First-principles data

CaNb2Ir2 [No. 139]; PBEsol; volume: 20.2 Å³/atom
TiCuAg [No. 194]; HISS; calculated band gap: 0.00 eV